Ba2Au17 in R-3m; r²SCAN; net magnetic moment μ 0.00 μB/atom
potassium strontium chloride (KSrCl3) in R-3; r²SCAN+rVV10; net magnetic moment μ 0.00 μB/atom
anti-Ruddlesden-Popper Sr4Sb2O; r²SCAN0; net magnetic moment μ 0.00 μB/atom
yttrium cobalt telluride (Y4CoTe) in R3m; r²SCAN; net magnetic moment μ 0.01 μB/atom
Rb2Mg(H2P2O7)2·2H2O in P-1; r²SCAN+rVV10; net magnetic moment μ 0.00 μB/atom
1212-type TlSr2YCu2O7; r²SCAN; net magnetic moment μ 0.00 μB/atom
ThNi2In2 in P21/m; r²SCAN; net magnetic moment μ 0.00 μB/atom
NdTb3Zn2 in P21/m; r²SCAN (remark: 4f moments left out); net magnetic moment μ 0.00 μB/atom
intermetallic Li2Nd3In4 in C2/m; r²SCAN (remark: 4f moments left out); net magnetic moment μ 0.00 μB/atom
CaLaFeSnO6 in Pc; r²SCAN+rVV10; net magnetic moment μ 0.00 μB/atom
sodium bismuth hafnium oxide (NaBiHf2O6) in Imm2; HSE; net magnetic moment μ 0.00 μB/atom
CsTb2CuSe4 in Cmcm; r²SCAN (remark: 4f moments left out); net magnetic moment μ 0.00 μB/atom